Calculated properties

## hexagonal MgSiZn (space group P6_3/mmc, hexagonal)
HSEsol results
volume: 17.7 Å³ per atom

## cubic Ti3W5 (space group Im-3m, cubic)
HSE results
calculated band gap: 0.00 eV